Within SOGGA, a neutral Hf monovacancy (site 6 of 6) in monoclinic Ta2Hf6C5N3 (space group Pm) (32-atom cell) is found to have a density of states within about 0.4 eV of the Fermi energy of 0.244 states/eV per atom.
Within r²SCAN+D3(BJ), Nb6RhAu (space group Pm-3) is found to have a density of states within about 0.4 eV of the Fermi energy of 0.951 states/eV per atom.